Crystal & Space group & System & Functional & Remark & Result \\
\hline
YSi3 & Pm-3m & - & LDA & - & D(E) averaged from about 0.4 eV below to about 0.4 eV above E$_F$ 0.422 states/eV per atom; G$_{VRH}$ 56.00 GPa; polycrystalline Young's modulus (Hill) 140.7 GPa; elastic stiffness c11 146.4 GPa; elastic stiffness c12 70.15 GPa; elastic stiffness c13 71.13 GPa \\
HfWN$_2$ & P$\bar{6}$ & +1.6% biaxial strain in (10$\bar{1}$0), no Poisson relaxation & LDA & - & D(E) averaged from about 0.4 eV below to about 0.4 eV above E$_F$ 0.171 states/eV per atom; energy difference ΔE with respect to the unstrained lattice 13.61 meV atom⁻¹; mean in-plane stress σ$_∥$ (positive = tensile) 11.68 GPa \\
Ti$_3$VO$_8$ & Immm & +1.5% (100) biaxial strain & WC & - & D(E) averaged from about 0.4 eV below to about 0.4 eV above E$_F$ 0.287 states/eV per atom; spin polarization near the Fermi level 90.11 %; largest on-site spin moment 0.873 μ_B \\
HfTi2Zn2Al2 & C2/m & +0.75% biaxial strain in the (001) plane & HSE06 & - & D(E) averaged from about 0.4 eV below to about 0.4 eV above E$_F$ 0.530 states/eV per atom; energy difference ΔE with respect to the unstrained lattice 1.285 meV atom⁻¹; mean in-plane stress σ$_∥$ (positive = tensile) 1.695 GPa \\
Zr2SnTiTe8 & C2/m & +3% biaxial strain in the (001) plane & v2-sregTM & - & D(E) averaged from about 0.4 eV below to about 0.4 eV above E$_F$ 0.439 states/eV per atom \\
HfPt$_4$Se$_7$Te$_3$ & P3m1 & - & LDA & - & D(E) averaged from about 0.4 eV below to about 0.4 eV above E$_F$ 0.306 states/eV per atom \\
Zr$_3$Ni$_4$Si$_3$Ge & Imm2 & - & PBEsol & - & D(E) averaged from about 0.4 eV below to about 0.4 eV above E$_F$ 0.410 states/eV per atom \\
FePd2Zn & I4/mmm & spins 90° spiral & PBEsol & - & D(E) averaged from about 0.4 eV below to about 0.4 eV above E$_F$ 0.824 states/eV per atom; largest on-site spin moment 3.093 μ_B; energy relative to the FM-initialized state 94.36 meV per Fe atom \\
TiAuGa & P$\bar{6}$m2 & - & OFR2 & - & D(E) averaged from about 0.4 eV below to about 0.4 eV above E$_F$ 0.676 states/eV per atom \\
In$_4$CuO$_7$ & C2/m & at a pressure of 4 GPa & r2SCAN+SOC & - & D(E) averaged from about 0.4 eV below to about 0.4 eV above E$_F$ 0.076 states/eV per atom \\
MgCdSc$_3$Ag & I4/mmm & - & TM & - & D(E) averaged from about 0.4 eV below to about 0.4 eV above E$_F$ 0.977 states/eV per atom \\
MgZrRuRh & F$\bar{4}$3m & - & rev-vdW-DF2 & - & D(E) averaged from about 0.4 eV below to about 0.4 eV above E$_F$ 0.560 states/eV per atom \\
CoAu$_2$Ni$_3$Si$_6$ & P4mm & - & PBEsol & - & D(E) averaged from about 0.4 eV below to about 0.4 eV above E$_F$ 0.360 states/eV per atom \\
MnCuCo4Sn2 & P4/mmm & +1.5% biaxial strain in the (001) plane & PBEsol & - & D(E) averaged from about 0.4 eV below to about 0.4 eV above E$_F$ 0.905 states/eV per atom; spin polarization near the Fermi level -14.99 %; largest on-site spin moment 3.079 μ_B; energy difference ΔE with respect to the unstrained lattice 0.164 meV atom⁻¹; mean in-plane stress σ$_∥$ (positive = tensile) 0.393 GPa \\
Hf$_3$O$_5$ & C2/c & - & r2SCAN & doubtful: the average over energy may be far from the value at the Fermi level itself, and can even change the other way & D(E) averaged from about 0.4 eV below to about 0.4 eV above E$_F$ 0.215 states/eV per atom \\
Sb$_3$Al$_5$PAs$_7$ & R3m & - & r2SCAN & - & D(E) averaged from about 0.4 eV below to about 0.4 eV above E$_F$ 0.233 states/eV per atom \\